Calculated properties

O vacancy in the vicinity of the a-SiO$_{2}$/a-La$_{2}$O$_{3}$ interface (2.4 Å into the amorphous La2O3 from interface 1, at a site bonded to 3 La) was studied in HISS (remark: one site in one model; shallow levels aren't counted; a charge that is stable in HSE06 wasn't tried in r2SCAN; a lower structure may be missing; a broken-symmetry spin state), where its stable charge with the Fermi level at the VBM of amorphous La2O3 equals 2 e and its stable charge with the Fermi level at the CBM of amorphous La2O3 equals -2 e.